Calculated properties

r2SCAN predicts that the H-N pair (interstitial H and interstitial N) in Ir (space group Fm-3m) (108-site supercell) has a d(H–N) in the lowest-energy structure found of 2.20 Å.

ωB97X-D3(BJ) gives the product complex of the gas-phase protolysis Hf(N(CH3)2)4 + (CH3)2NNH2 → Hf(CH3N(CH3)NH)(N(CH3)2)3 + HN(CH3)2 (singlet) a H-N bond distance (bond that forms during the reaction) of 1.01 Å and a Mayer bond order of the new H–N bond made by the reaction of 0.93.

ωB97X-D3(BJ) gives an intermediate of the gas-phase silylation Ta((CH3)3CN)(N(CH3)2)3 + SiHCl3 → Ta((CH3)3CN)(N(CH3)2)2(SiCl3) + HN(CH3)2 (singlet, whose only reacting bonds are the old Ta-N and the new H-N) a H-N bond distance (bond that forms during the reaction) of 1.02 Å and a Mayer bond order of the new H–N bond made by the reaction of 0.94.

ωB97X-D3(BJ) gives the reactant complex of the gas-phase protolysis Ta((CH3)3CN)(N(CH3)2)3 + CH3OH → Ta((CH3)3CN)(N(CH3)2)2(CH3O) + HN(CH3)2 (singlet) a H-N bond distance (bond that forms during the reaction) of 2.06 Å and a Mayer bond order of the new H–N bond made by the reaction of 0.03.

ωB97X-D3(BJ) gives the reactant complex of the gas-phase protolysis Mo(N(CH$_{3}$)$_{2}$)4 + N$_{2}$H$_{4}$ → Mo(N(CH$_{3}$)$_{2}$)3(NH$_{2}$NH) + HN(CH$_{3}$)$_{2}$ (singlet) a H-N bond distance (bond that forms during the reaction) of 2.06 Å and a Mayer bond order of the new H–N bond made by the reaction of 0.00.

ωB97X-D3(BJ) gives the product complex (PC) of the gas-phase protolysis reaction Zr(N(CH$_{3}$)$_{2}$)4 + HCOOH → Zr(N(CH$_{3}$)$_{2}$)3(HCOO) + HN(CH$_{3}$)$_{2}$ (singlet) a H-N bond distance (bond that forms during the reaction) of 1.02 Å and a Mayer bond order of the new H–N bond made by the reaction of 0.94.

ωB97X-D3(BJ) gives the activated complex [Sb(N(CH$_{3}$)$_{2}$)3·SiH$_{4}$]‡ of the gas-phase silylation to Sb(N(CH$_{3}$)$_{2}$)2(SiH$_{3}$) + HN(CH$_{3}$)$_{2}$ (singlet path) a distance between the H and N atoms of the bond being made of 1.24 Å and a Mayer bond order of the forming H-N bond of 0.43.

ωB97X-D3(BJ) gives the transition state for the gas-phase protolysis reaction SiH$_{3}$N(CH$_{3}$)$_{2}$ + CH$_{3}$C(O)OH → SiH$_{3}$OC(CH$_{3}$)(O) + HN(CH$_{3}$)$_{2}$ (singlet path) a distance between the H and N atoms of the bond being made of 1.25 Å and a Mayer bond order of the forming H-N bond of 0.50.

ωB97X-D3(BJ) gives the reactant complex of the gas-phase protolysis Mo((CH3)3CN)2(N(CH3)2)2 + H2O2 → Mo((CH3)3CN)2(N(CH3)2)(OOH) + HN(CH3)2 (singlet) a H-N bond distance (bond that forms during the reaction) of 1.85 Å and a Mayer bond order of the new H–N bond made by the reaction of 0.05.